RuSn (Pm-3m), (110) surface, 13.6 Å film
functional: r²SCAN
remark: doubtful
E_vac − EF: 4.7 eV

Ti3MoAl2 (P-3m1, #164), (10-10) slab, slab thickness = 15.4 Å
functional: LDA
E_vac − EF: 4.1 eV